{"formula": "uncovered monoclinic ZrO₂ (001)", "case": "etch step ClF3(g) → ClF (near the surface, with no covalent bond to it) + 2 F (each on 2 Zr), with the surface's O-Zr and O-O formed (ClF3 breaking its Cl-F bond), 1.07 nm² cell", "xc": "HSE06-D3(BJ)//r2SCAN+rVV10", "remark": "not checked against measurements; other bonds change too; the surface is metastable, as it has a lower form", "product energy with respect to the separated reactants [eV]": -4.39}
{"formula": "hexagonal GaN", "case": "S_N–V_Ga center, net spin 2 μB at charge 0 and 1 μB at charge -1", "xc": "HISS", "remark": "such values missed their lab check", "relaxation energy in charge state 0, from the equilibrium geometry of charge state -1 [eV]": 0.68, "dimensionless Huang–Rhys coupling constant S for the defect relaxing in charge state 0 from its charge -1 geometry": 15, "effective phonon energy ħΩ in charge state 0, along the 0/-1 configuration coordinate [meV]": 40, "relaxation energy in charge state -1, from the equilibrium geometry of charge state 0 [eV]": 0.72, "dimensionless Huang–Rhys coupling constant S for the defect relaxing in charge state -1 from its charge 0 geometry": 15, "effective phonon energy ħΩ in charge state -1, along the 0/-1 configuration coordinate [meV]": 43}
{"formula": "elementary step SiH₃Cl* → SiH₂Cl* + H* on NiSi(111) (Ni/Si termination, CO precoverage 8.6 nm⁻²)", "case": "1.16 nm² cell", "xc": "r2SCAN+rVV10//rev-vdW-DF2", "remark": "the same calculation in rev-vdW-DF2 missed its lab check on clean surfaces' barriers; the surface itself rearranges", "activation energy (Ea) relative to the adsorbed reactant state [eV]": 1.00, "ETS − E(gas-phase reactant) [eV]": 0.57}
{"formula": "aqueous Si-O scission with F⁻ as the etching species (Si(OH)₃-OSi(OH)₂F cluster for SiO₂)", "case": "3 further explicit waters, etchant at 1 mol/L, associative path", "xc": "r2SCAN-D4/SMD//B3LYP-D4", "remark": "this method missed its lab check", "complexation free energy at 25 °C (reactant complex minus separated reactants) [kJ mol⁻¹]": -19.9, "ΔG_TS1 relative to the sum of the isolated reactants (Si–F bond making, T = 25 °C) [kJ mol⁻¹]": 22.5, "ΔGIM relative to the sum of the isolated reactants (adduct intermediate, T = 25 °C) [kJ mol⁻¹]": -0.9, "free energy of the second transition state (Si–O bond breaking) relative to the isolated reactants at 25 °C [kJ mol⁻¹]": 33.4, "ΔG(separated reactants → product complex) at 25 °C [kJ mol⁻¹]": 5.8}
{"formula": "gaseous GaF", "case": "name: gallium monofluoride", "xc": "binary-encounter-Bethe (BEB) theory on G0W0 levels//ωB97X-D3(BJ)", "remark": "not checked against measurements", "electron energy at the peak of the ionisation cross section [eV]": 96}
{"formula": "reconstructed variant of F-bearing amorphous SiO₂", "case": "one impact of a neutral 50 eV Ar atom, incident at 30° from the normal, on a line that passes 1.24 Å from O 2.6 Å below the top and 1.90 Å from Si 4.0 Å below the top, slab at 0 K, depths below the host's highest atom, negative above it", "xc": "r2SCAN molecular dynamics", "remark": "one trajectory, not a mean; a learned potential made the glass", "projectile KE after 26.2 fs [eV]": 44.20, "projectile KE after 29.8 fs [eV]": 39.39, "projectile KE after 45 fs [eV]": 38.76, "projectile KE after 65.4 fs [eV]": 26.74, "projectile KE after 94.7 fs [eV]": 26.19, "projectile KE after 117.7 fs [eV]": 26.54}
{"formula": "a single Nb adatom on monolayer 1T-HfS2", "xc": "transition-state theory on rev-vdW-DF2 with r2SCAN+rVV10's prefactor", "remark": "the same calculation in r2SCAN+rVV10 missed its lab check on barriers", "Γ_hop per path in the easiest direction at 25 °C [s⁻¹]": 7.1e-10, "Γ_hop per path in the easiest direction at 100 °C [s⁻¹]": 1.8e-05, "Γ_hop per path in the easiest direction at 250 °C [s⁻¹]": 1.9, "Γ_hop per path in the easiest direction at 400 °C [s⁻¹]": 1200}
{"formula": "clean, dimerized Si₀.₅Ge₀.₅(100) with p(2x2) dimer buckling", "case": "surface Si atom (bonded to 2 Si and Ge, and to Cl of the adsorbate; 0.7 Å below the adsorbate-free surface's top heavy atom) beside reacted AlMe2Cl (split into CH3AlCl (on Ge and Si) and CH3 (on Si)), coverage 0.82 per nm²", "xc": "PBEsol ΔSCF on r2SCAN+rVV10 geometries", "remark": "its lab check passed, but had no case like this; one random arrangement of the alloy; other products may be lower", "BE(Si 2p3/2) relative to E_vac of the surface prior to adsorption (single-line experimental calibration) [eV]": 104.97, "EB(Si 2p3/2) − EB(substrate Si 2p3/2) [eV]": 0.68}
{"formula": "non-crystalline Ga-Zn oxide of metal composition Ga:Zn = 1:5", "case": "O atom (bonded to 1 Ga and 3 Zn; 2.79 Å from the defect) at an O vacancy holding one H (charge -1; as H on metal; the missing O was bonded to 2 Ga and 1 Zn; nearest metals Ga at 1.4 Å, Ga at 1.6 Å, Zn at 1.7 Å, Zn at 3.2 Å and Zn at 3.3 Å)", "xc": "HSE06 on r2SCAN geometries", "remark": "such values missed their lab check; a learned potential made the glass; it may ionize in a larger cell; metals trap two of the electrons, and in HSE06 such forms are almost never as stable as charge +1", "¹⁷O quadrupole coupling constant (C_Q) [MHz]": 3.26}
{"formula": "aqueous cleavage of the Si-O bond of Si(OH)2-O in the ring Si(OH)2O(SiH2O)3 (a cluster model of SiO2) by two HF", "case": "3 further explicit waters, etchant at 1 mol/L, its parts already together, associative path", "xc": "PBE0-D3(BJ)/SMD//B3LYP-D4", "remark": "this method missed its lab check; the change with temperature is unreliable", "log10 of the pseudo-first-order Eyring rate constant per bond in s⁻¹ at 80 °C and 1 mol/L preassociated etchant": 2.3}
{"formula": "bare Mo(110) surface", "case": "band of the umbrella of CH3 bonded to Al (one mode per cell) at the reacting site after the step AlMe3 → AlMe2* + Me*, 1.1 nm² cell", "xc": "rev-vdW-DF2", "remark": "not checked against measurements; the product may have lower forms", "IR intensity per cell with the field normal to the surface [km/mol]": 2.0}
{"formula": "the reaction SiHCl3* → SiCl3* + H* on Cu(111)", "xc": "rev-vdW-DF2", "remark": "this method missed its lab check", "activation energy (Ea) relative to the adsorbed reactant state [eV]": 0.27, "ETS − E(gas-phase reactant) [eV]": -0.09}
{"formula": "gas-phase dissociation MnCp(CO)2(PF3) → MnCp(CO)2 + PF3", "xc": "PBE0-D3(BJ)//ωB97X-D3(BJ)", "remark": "not checked against measurements; the double hybrid and the other functionals disagree; a ground state's spin is unsure", "BDE(0 K) [eV]": 1.94}
{"formula": "a Si vacancy near the interface of Si3N4 on Si(111)", "case": "1.7 Å into the Si from interface 1, at a site bonded to 4 Si", "xc": "TASK", "remark": "one site in one model; one charge is only metastable; the defect moves or rebonds away from this site; the same calculation in HSE06 missed its lab check", "+2/+1 trap level above the silicon valence band edge [eV]": -0.16, "+2/0 trap level above the silicon valence band edge [eV]": -0.66, "+1/0 trap level above the silicon valence band edge [eV]": -1.15, "0/-1 trap level above the silicon valence band edge [eV]": 2.22, "0/-2 trap level above the silicon valence band edge [eV]": 1.60}
{"formula": "A-La₂O₃", "case": "Zr_La–Oᵢ center, charge 0, spin 1/2, about Cs symmetry, nucleus: La with 7 O at 2.37 to 2.72 Å, 2.42 Å from the atom with the most spin", "xc": "PBEsol on HSE06 geometries", "remark": "this charge is never the stable one", "atomic spin population (Voronoi partitioning) [electrons]": 0.019}
{"formula": "the gas-phase ion-pair formation e⁻ + Co(CO)(NO)(PMe3) → Co(CO)(PMe3)⁺ + NO⁻ + e⁻", "xc": "B2GP-PLYP-D3(BJ)//ωB97X-D3(BJ)", "remark": "not checked against measurements", "thermochemical threshold Eth(0 K) [eV]": 7.14}
{"formula": "hydrogenated amorphous silicon carbonitride (a-SiCN:H, 21 at.% H, Si₄₆N₃₂C₂₆H₂₈ cell)", "case": "reaction Si-H + H2 → Si-H + H2 of one molecule with one Si-H bond, at one 1.49 Å bond picked as typical, with the attacked Si bonded to 1 H, 1 N and 2 C, and the leaving H to 1 Si, with the molecule beside it, before it reacts", "xc": "r2SCAN+rVV10", "remark": "the glass is a bond-switching model", "Si(attacked)–H(leaving) distance [Å]": 1.48, "Si···H separation of the attacked centre and the guest molecule's attacking atom [Å]": 3.58, "H···H distance (attacking atom of the molecule to transferred atom) [Å]": 0.75, "separation between the leaving and transferred hydrogen atoms [Å]": 2.12}
{"formula": "amorphous In-Ga-Zn-O (In:Ga:Zn = 1:1:4)", "case": "O atom (bonded to 1 In, 1 Ga and 1 Zn; 3.12 Å from the defect) at an O vacancy holding one H (charge +1; as H on metal; the missing O was bonded to 1 In, 1 Ga and 2 Zn; nearest metals Ga at 1.8 Å, Zn at 2.0 Å, In at 2.5 Å, Zn at 2.6 Å and Ga at 3.2 Å)", "xc": "HSE06 on r2SCAN geometries", "remark": "such values missed their lab check; a learned potential made the glass", "¹⁷O quadrupole coupling constant (C_Q) [MHz]": 4.82}
{"formula": "C", "sg": "Fd3̄m", "case": "Re_C, charge +1, 2 unpaired electrons, no free-carrier scattering", "xc": "r2SCAN + T-matrix and Boltzmann transport", "remark": "this method missed its lab check on dopants that give free carriers; leaves out scattering by the defect's spin or reorientation; rough, as it's largely extrapolated to long waves", "phonon thermal conductivity at room temperature and a defect density of 1 × 10²¹ cm⁻³ [W m-1 K-1]": 78.1}
{"formula": "bare Ru(0001) surface", "case": "band of the antisymmetric B-Cl stretch of Cl bonded to B and Ru (mixed with the Ru-B stretch of B bonded to two Cl and three Ru; one mode per cell) at the reacting site after the step BCl3 → BCl2* + Cl*, 1.0 nm² cell", "xc": "r2SCAN+rVV10", "remark": "not checked against measurements; the product may have lower forms", "IR intensity per cell with the field normal to the surface [km/mol]": 11}
{"formula": "non-crystalline Ga-Zn oxide of metal composition Ga:Zn = 5:1", "case": "O atom (bonded to 2 Ga and 1 Zn; 2.52 Å from the defect) at an O vacancy with one H 2.4 Å away (charge -1; as H on metal; the missing O was bonded to 3 Ga; the metals nearest to the vacant site are Ga at 1.5 Å, Ga at 1.7 Å, Ga at 2.1 Å, Ga at 3.1 Å and Zn at 3.4 Å)", "xc": "LAK on r2SCAN geometries", "remark": "such values missed their lab check; a learned potential made the glass; metals trap two of the electrons", "¹⁷O quadrupole coupling constant (C_Q) [MHz]": 5.00}
{"formula": "one chlorine atom introduced into the amorphous W₂N structure", "case": "in one cell, at the most stable site, with nearby atoms W 2.33, W 2.43, W 2.54, W 2.54, W 2.55 Å away, without zero-point energy", "xc": "r2SCAN", "remark": "not checked against measurements; the glass itself settled at a site, which makes this unsure; a cell of the glass isn't fully settled; a most stable site has a host atom moved to another place, and a lower one may have been missed; a learned potential made the glass", "solution energy E_sol at the lowest-energy site (per atom, referenced to Cl₂ gas) [eV]": 0.21}
{"formula": "decomposition of adsorbed Al(CH₃)₃ to adsorbed Al(CH₃)₂ and CH₃ over Al/Rh-terminated RhAl(110) with 15.8 preadsorbed rhodium atoms per square nanometer", "case": "1.01 nm² cell", "xc": "rev-vdW-DF2", "remark": "this method missed its lab check on clean surfaces' barriers; only an estimate, as no saddle converged; the clean surface's value is doubtful; further bonds break past the saddle", "TS energy shift, covered minus clean surface, gas-referenced [eV]": -0.95}
{"formula": "pristine Ni(111)", "case": "surface Ni atom (bonded to 9 Ni, and to Cl of the adsorbate; level with the adsorbate-free surface's top heavy atom; one of 7 alike) beside the adsorbed product of the step MoCl5 → MoCl4* + Cl*, coverage 1.20 per nm²", "xc": "r2SCAN+rVV10", "remark": "the product may have lower forms", "min. Ni-Ni bond distance [Å]": 2.43, "longest Ni–Ni bond length [Å]": 2.51, "surface–adsorbate Ni–Cl bond length [Å]": 2.58}